Compound	Case	Theory	Remark	Result
substitutional Y on the Ru site in amorphous Ru37Ta37N26	mean across local environments, one per site	PBEsol on r2SCAN geometries	not checked against measurements; a learned potential made the glass; only 2 sites gave a value	substitution energy with bulk Y and bulk Ru as reference states 0.45 eV
W substituting for one Ti atom 1.3 Å beneath the Si-terminated (021) surface of C49-TiSi2	axes labelled so that a < c < b	RPBE on rescaled rev-vdW-DF2 geometries	the same calculation in rev-vdW-DF2 missed its lab check on pure metals; the real surface would probably be partly covered by its own adatoms	ΔE_sub (W from W(s), Ti to Ti(s)) 1.22 eV; ΔE_seg (this site minus the equivalent site at 4.5 Å depth) -0.24 eV
one fluorine atom replacing a host atom 3.4 Å beneath the (100) face of ferromagnetic nickel	-	RPBE on rescaled rev-vdW-DF2 geometries	the same calculation in rev-vdW-DF2 missed its lab check on pure metals	ΔE_sub for μ(F) = E(HF gas) − ½ E(H2 gas) and μ(Ni) = E(FM solid Ni) 3.21 eV; ΔE_seg (this site minus the equivalent site at 5.2 Å depth) 0.00 eV
Ir substituting for one Si atom in the top layer of Si/Ti-terminated TiSi(210)	axis convention b < c < a	RPBE on rescaled rev-vdW-DF2 geometries	the same calculation in rev-vdW-DF2 missed its lab check on pure metals	ΔE_sub (Ir from Ir(s), Si to Si(s)) 0.91 eV; ΔE_seg (this site minus the equivalent site at 5.0 Å depth) 0.28 eV
one Pd atom replacing one Si atom 4.6 Å under the Si-terminated (111) face of NiSi2	-	RPBE on rescaled rev-vdW-DF2 geometries	the same calculation in rev-vdW-DF2 missed its lab check on pure metals	ΔE_sub (Pd from Pd(s), Si to Si(s)) -0.53 eV
substitutional Rh impurity at a lattice site 0.7 Å beneath the (111) surface of Mo	-	BEEF-vdW on rescaled rev-vdW-DF2 geometries	the same calculation in rev-vdW-DF2 missed its lab check on pure metals	ΔE_sub (Rh from Rh(s), Mo to Mo(s)) -0.17 eV; ΔE_seg (this site minus the equivalent site at 5.2 Å depth) -0.80 eV
substitutional As impurity at a lattice site 0.3 Å beneath the (10-11) surface of Ru	-	RPBE on rescaled rev-vdW-DF2 geometries	the same calculation in rev-vdW-DF2 missed its lab check on pure metals	substitution energy E_sub with AsH3 gas minus 3/2 H2 as the As reservoir and solid Ru as the Ru reservoir -1.58 eV; ΔE_seg (this site minus the equivalent site at 4.4 Å depth) -2.01 eV
Zr in place of one Si atom in the top plane of the Si-terminated TaSi2(10-12) surface	-	r2SCAN+rVV10 on rescaled rev-vdW-DF2 geometries	the same calculation in rev-vdW-DF2 missed its lab check on pure metals	ΔE_sub (Zr from Zr(s), Si to Si(s)) 0.91 eV; ΔE_seg (this site minus the equivalent site at 4.2 Å depth) -0.95 eV
substitutional Nb atom in the top layer of Rh(100)	-	rev-vdW-DF2	this method missed its lab check on pure metals	ΔE_sub (Nb from Nb(s), Rh to Rh(s)) -1.41 eV; ΔE_seg (this site minus the equivalent site at 3.7 Å depth) 0.25 eV
substitutional P on the Ti site in amorphous Ru50Ti50	mean across local environments, one per site	PBEsol on r2SCAN geometries	not checked against measurements; a learned potential made the glass; only 1 site gave a value	substitution energy with bulk P and bulk Ti as reference states -0.83 eV
substitutional Zr on the Ni site in amorphous Ni50Zr50	mean across local environments, one per site	RPBE on r2SCAN geometries	not checked against measurements; a learned potential made the glass; only 2 sites gave a value	substitution energy with bulk Zr and bulk Ni as reference states 1.80 eV
one zinc atom incorporated on the titanium sublattice of Ti5Si3 at 3.8 Å below the Si/Ti-terminated (0001) face	-	RPBE on rescaled rev-vdW-DF2 geometries	the same calculation in rev-vdW-DF2 missed its lab check on pure metals	ΔE_sub (Zn from Zn(s), Ti to Ti(s)) 1.58 eV
TiN(100) with one Ti at 4.2 Å depth replaced by I	-	r2SCAN+rVV10 on rescaled rev-vdW-DF2 geometries	the same calculation in rev-vdW-DF2 missed its lab check on pure metals	I_Ti defect formation energy with chemical potentials fixed by gas-phase HI minus ½ H2 for I and the elemental solid for Ti 11.99 eV
Mo in place of one Ru atom 4.2 Å below the Al/Ru-terminated RuAl(110) surface	-	RPBE on rescaled rev-vdW-DF2 geometries	the same calculation in rev-vdW-DF2 missed its lab check on pure metals	ΔE_sub (Mo from Mo(s), Ru to Ru(s)) 1.05 eV
Zr_Al in CoAl(110) (Al/Co-terminated, site depth 4.1 Å)	-	RPBE on rescaled rev-vdW-DF2 geometries	the same calculation in rev-vdW-DF2 missed its lab check on pure metals	ΔE_sub (Zr from Zr(s), Al to Al(s)) 0.87 eV
substitutional Mg at the Si site 0.4 Å below the Sc-terminated ScSi(010) surface	setting with b > a > c	r2SCAN+rVV10 on rescaled rev-vdW-DF2 geometries	the same calculation in rev-vdW-DF2 missed its lab check on pure metals	ΔE_sub (Mg from Mg(s), Si to Si(s)) 1.83 eV; ΔE_seg (this site minus the equivalent site at 5.4 Å depth) -0.65 eV
one zirconium atom incorporated on the silicon sublattice of CoSi at 3.0 Å below the Co/Si-terminated (100) face	-	BEEF-vdW on rescaled rev-vdW-DF2 geometries	the same calculation in rev-vdW-DF2 missed its lab check on pure metals; the clean slab may be magnetic	ΔE_sub (Zr from Zr(s), Si to Si(s)) 1.25 eV
Pd in place of one Ir atom 2.2 Å below the stepped Ir(211) surface	-	rev-vdW-DF2	this method missed its lab check on pure metals	ΔE_sub (Pd from Pd(s), Ir to Ir(s)) 0.26 eV; ΔE_seg (this site minus the equivalent site at 4.6 Å depth) -0.17 eV
Zr on Ta's site in amorphous TaB2	mean over sites	PBEsol on r2SCAN geometries	not checked against measurements; a learned potential made the glass	substitution energy with bulk Zr and bulk Ta as reference states -0.52 eV
substitutional Ag on the Zr site in amorphous Ni50Zr50	mean across local environments, one per site	PBEsol on r2SCAN geometries	not checked against measurements; a learned potential made the glass; only 2 sites gave a value	substitution energy with bulk Ag and bulk Zr as reference states 0.42 eV
one S atom replacing one Si atom 5.6 Å under the Si-terminated (021) face of ZrSi2	setting with b > a > c	r2SCAN+rVV10 on rescaled rev-vdW-DF2 geometries	the same calculation in rev-vdW-DF2 missed its lab check on pure metals	formation energy of substitutional S on the Si site relative to H2S(g) − H2(g) and Si(s) 0.10 eV
Na on Ru's site in amorphous Ru50Zr50	mean over sites	PBEsol on r2SCAN geometries	not checked against measurements; a learned potential made the glass	substitution energy with bulk Na and bulk Ru as reference states 2.46 eV
Pt in place of one N atom 2.4 Å below the N-terminated ε-TaN(10-11) surface	-	RPBE on rescaled rev-vdW-DF2 geometries	the same calculation in rev-vdW-DF2 missed its lab check on pure metals; metastable, as a structure with a displaced host atom lies over 1 eV lower	substitutional formation energy of Pt on the N site relative to bulk Pt and NH3(g) − 3/2 H2 5.79 eV; ΔE_seg (this site minus the equivalent site at 4.8 Å depth) -0.24 eV
hexagonal MoSi2(10-11) surface (Si-terminated) containing one Ir-on-Mo point defect at a depth of 1.2 Å	-	r2SCAN+rVV10 on rescaled rev-vdW-DF2 geometries	the same calculation in rev-vdW-DF2 missed its lab check on pure metals	ΔE_sub (Ir from Ir(s), Mo to Mo(s)) -0.38 eV; ΔE_seg (this site minus the equivalent site at 4.6 Å depth) -0.98 eV
Sc in place of one Ir atom 4.4 Å below the Al/Ir-terminated IrAl(110) surface	-	rev-vdW-DF2	this method missed its lab check on pure metals	ΔE_sub (Sc from Sc(s), Ir to Ir(s)) 1.26 eV
Be on Ta's site in amorphous Ta75Si25	mean over sites	r2SCAN	not checked against measurements; a learned potential made the glass	substitution energy with bulk Be and bulk Ta as reference states 0.47 eV
substitutional Na on the Ta site in amorphous Ir45Ta55	mean across local environments, one per site	r2SCAN	not checked against measurements; a learned potential made the glass; only 2 sites gave a value	substitution energy with bulk Na and bulk Ta as reference states 3.17 eV
Si-terminated PtSi(011) slab with one Rh atom substituted for Si in its uppermost atomic plane	shortest axis b, longest axis c, rhodium relaxes out of the lattice site	r2SCAN+rVV10 on rescaled rev-vdW-DF2 geometries	the same calculation in rev-vdW-DF2 missed its lab check on pure metals	ΔE_sub (Rh from Rh(s), Si to Si(s)) 1.31 eV; ΔE_seg (this site minus the equivalent site at 5.1 Å depth) -0.36 eV
Zr in place of one W atom 4.4 Å below the W(110) surface	-	r2SCAN+rVV10 on rescaled rev-vdW-DF2 geometries	the same calculation in rev-vdW-DF2 missed its lab check on pure metals	ΔE_sub (Zr from Zr(s), W to W(s)) 0.04 eV
Rh in place of one Cu atom 3.7 Å below the Cu(110) surface	-	BEEF-vdW on rescaled rev-vdW-DF2 geometries	the same calculation in rev-vdW-DF2 missed its lab check on pure metals	ΔE_sub (Rh from Rh(s), Cu to Cu(s)) -0.12 eV
Si on Ni's site in amorphous Ni60Nb40	mean over sites	RPBE on r2SCAN geometries	not checked against measurements; a learned potential made the glass; only 2 sites gave a value	substitution energy with bulk Si and bulk Ni as reference states -0.86 eV
Pd in place of one Si atom 3.5 Å below the Ni-terminated δ-Ni2Si(100) surface	axes b < a < c	RPBE on rescaled rev-vdW-DF2 geometries	the same calculation in rev-vdW-DF2 missed its lab check on pure metals; the clean slab may be magnetic	ΔE_sub (Pd from Pd(s), Si to Si(s)) 2.09 eV